Calculated properties

## Ti2Cu3NiAl2 (space group Pn-3m)
r2SCAN meta-GGA results
density of electronic states g(E) within roughly 0.4 eV on either side of the Fermi level: 0.401 states/eV per atom

## Pt2Pd3Zn2, film, in (100) orientation,, with a thickness of about 13 Å, orientation given in the ordered crystal's own axes
r2SCAN meta-GGA results
electron work function: 4.8 eV

## CsCaHCl2 (space group P4/mmm, No. 123)
HSE06 hybrid DFT results
lattice constant a: 5.558 Å
unit-cell edge length c: 4.508 Å
crystal density: 2.920 g/cm^3
average nearest-neighbour interatomic distance: 2.729 Å
mean separation ⟨d⟩ between chlorine and its 2 closest neighbors: 2.779 Å

## Zr2Pt3Se10 (space group P-3m1), neutral Se-on-Pt antisite (site 2 of 2), 45-atom cell
vdW-DF2 results
density of electronic states g(E) within roughly 0.4 eV on either side of the Fermi level: 0.190 states/eV per atom